We ran HSE06 ΔSCF on r²SCAN geometries on a Cd vacancy defect complexed with I substituting for Te (Vac_Cd–I_Te) in zinc-blende CdTe (F-43m) (charge -1, atom: I with 3 Cd at 2.98 Å, part of the defect) (remark: such values missed their lab check, which had only other elements) and found that its I 3d BE shift referenced to the iodine-on-tellurium defect with charge +1 is -0.76 eV.